r2SCAN gives NbVCu$_{2}$Ge$_{4}$ (space group P4mm, No. 99) a V$_{zz}$ at the Nb nucleus of -2.25 ×10²¹ V/m², an asymmetry parameter of the electric field gradient at Nb of 0.00, an absolute value of the nuclear quadrupole coupling constant of niobium of 17.4 MHz, a highest ν$_{NQR}$(Nb) of 2.91 MHz, a V$_{zz}$ at the V nucleus of -2.54 ×10²¹ V/m² and an asymmetry parameter of the electric field gradient at V of 0.00. r2SCAN+rVV10 gives LiSrInAs$_{2}$ (space group C2/m, No. 12) a V$_{zz}$ at the Li nucleus of 0.08 ×10²¹ V/m², an asymmetry parameter of the electric field gradient at Li of 0.43, an absolute value of the nuclear quadrupole coupling constant of lithium of 0.077 MHz, a highest ν$_{NQR}$(Li) of 0.040 MHz, a V$_{zz}$ at the Sr nucleus of -7.17 ×10²¹ V/m² and an asymmetry parameter of the electric field gradient at Sr of 0.60. r2SCAN+rVV10 gives In$_{8}$SbAs$_{7}$ (space group F$\bar{4}$3m, No. 216) a V$_{zz}$ at the Sb nucleus of 0.00 ×10²¹ V/m². r2SCAN gives YMgGaS4 (space group Imma) a V$_{zz}$ at the Ga nucleus of -2.17 ×10²¹ V/m², an asymmetry parameter of the electric field gradient at Ga of 0.75, an absolute value of the nuclear quadrupole coupling constant of gallium of 8.96 MHz and a highest ν$_{NQR}$(Ga) of 4.89 MHz. r2SCAN+rVV10 predicts that K$_{2}$BaSbF (space group P4/mmm, No. 123) has a V$_{zz}$ at the K nucleus of -0.73 ×10²¹ V/m², an asymmetry parameter of the electric field gradient at K of 0.12, an absolute value of the nuclear quadrupole coupling constant of potassium of 1.06 MHz, a highest ν$_{NQR}$(K) of 0.533 MHz, a V$_{zz}$ at the Ba nucleus of 6.91 ×10²¹ V/m² and an asymmetry parameter of the electric field gradient at Ba of 0.00. r2SCAN+rVV10 gives Cs$_{2}$TaNiSe$_{4}$ (space group C2/c, No. 15) a V$_{zz}$ at the Cs nucleus of 2.57 ×10²¹ V/m², an asymmetry parameter of the electric field gradient at Cs of 0.87, an absolute value of the nuclear quadrupole coupling constant of cesium of 0.213 MHz, a highest ν$_{NQR}$(Cs) of 0.042 MHz, a V$_{zz}$ at the Ni nucleus of -19.1 ×10²¹ V/m² and an asymmetry parameter of the electric field gradient at Ni of 0.17. r2SCAN gives Sr2EuTl3 (space group P4/mmm) a V$_{zz}$ at the Sr nucleus of -0.51 ×10²¹ V/m², an asymmetry parameter of the electric field gradient at Sr of 0.19, an absolute value of the nuclear quadrupole coupling constant of strontium of 3.75 MHz, a highest ν$_{NQR}$(Sr) of 0.623 MHz, a V$_{zz}$ at the Eu nucleus of 1.50 ×10²¹ V/m² and an asymmetry parameter of the electric field gradient at Eu of 0.02. r2SCAN+rVV10 gives MoP$_{2}$O$_{8}$ (space group P2$_{1}$2$_{1}$2, No. 18) a V$_{zz}$ at the Mo nucleus of -8.17 ×10²¹ V/m², an asymmetry parameter of the electric field gradient at Mo of 0.23, an absolute value of the nuclear quadrupole coupling constant of molybdenum of 4.35 MHz, a highest ν$_{NQR}$(Mo) of 1.29 MHz, a V$_{zz}$ at the P nucleus of -6.11 ×10²¹ V/m² and an asymmetry parameter of the electric field gradient at P of 0.51. r2SCAN gives Y$_{2}$CoNiSn$_{4}$ (space group Pm, No. 6) a V$_{zz}$ at the Co nucleus of -1.53 ×10²¹ V/m², an asymmetry parameter of the electric field gradient at Co of 0.15, an absolute value of the nuclear quadrupole coupling constant of cobalt of 15.6 MHz, a highest ν$_{NQR}$(Co) of 3.33 MHz, a V$_{zz}$ at the Ni nucleus of -1.14 ×10²¹ V/m² and an asymmetry parameter of the electric field gradient at Ni of 0.27. r2SCAN+U gives KMnCmWO$_{6}$ (space group P2$_{1}$, No. 4) a V$_{zz}$ at the K nucleus of 1.42 ×10²¹ V/m², an asymmetry parameter of the electric field gradient at K of 0.69, an absolute value of the nuclear quadrupole coupling constant of potassium of 2.08 MHz, a highest ν$_{NQR}$(K) of 1.12 MHz, a V$_{zz}$ at the Mn nucleus of -0.69 ×10²¹ V/m² and an asymmetry parameter of the electric field gradient at Mn of 0.97. r2SCAN gives Cr4InGeC2 (space group P-6m2) a V$_{zz}$ at the In nucleus of -22.3 ×10²¹ V/m², an asymmetry parameter of the electric field gradient at In of 0.00, an absolute value of the nuclear quadrupole coupling constant of indium of 417 MHz, a highest ν$_{NQR}$(In) of 69.5 MHz, a V$_{zz}$ at the Ge nucleus of -18.8 ×10²¹ V/m² and an asymmetry parameter of the electric field gradient at Ge of 0.00. r2SCAN gives CaIn$_{6}$Bi (space group Cmmm, No. 65) a V$_{zz}$ at the Ca nucleus of 0.93 ×10²¹ V/m², an asymmetry parameter of the electric field gradient at Ca of 0.91, an absolute value of the nuclear quadrupole coupling constant of calcium of 0.916 MHz, a highest ν$_{NQR}$(Ca) of 0.179 MHz, a V$_{zz}$ at the Bi nucleus of 26.0 ×10²¹ V/m² and an asymmetry parameter of the electric field gradient at Bi of 0.63. r2SCAN predicts that Bi$_{4}$MgO$_{8}$ (space group P1, No. 1) has a V$_{zz}$ at the Mg nucleus of 1.35 ×10²¹ V/m², an asymmetry parameter of the electric field gradient at Mg of 0.46, an absolute value of the nuclear quadrupole coupling constant of magnesium of 6.50 MHz and a highest ν$_{NQR}$(Mg) of 1.88 MHz. r2SCAN+U predicts that BaNbV2O8 (space group P-3m1) has a V$_{zz}$ at the Ba nucleus of -13.3 ×10²¹ V/m², an asymmetry parameter of the electric field gradient at Ba of 0.00, an absolute value of the nuclear quadrupole coupling constant of barium of 76.0 MHz, a highest ν$_{NQR}$(Ba) of 38.0 MHz, a V$_{zz}$ at the Nb nucleus of -1.23 ×10²¹ V/m² and an asymmetry parameter of the electric field gradient at Nb of 0.00. r2SCAN predicts that YGeSb (space group Cmcm, No. 63) has a V$_{zz}$ at the Sb nucleus of -31.9 ×10²¹ V/m², an asymmetry parameter of the electric field gradient at Sb of 0.18, an absolute value of the nuclear quadrupole coupling constant of antimony of 419 MHz and a highest ν$_{NQR}$(Sb) of 125 MHz. r2SCAN gives Ru$_{3}$PdGa$_{4}$ (space group Pmmm, No. 47) a V$_{zz}$ at the Pd nucleus of 4.88 ×10²¹ V/m², an asymmetry parameter of the electric field gradient at Pd of 0.50, an absolute value of the nuclear quadrupole coupling constant of palladium of 77.8 MHz and a highest ν$_{NQR}$(Pd) of 22.3 MHz.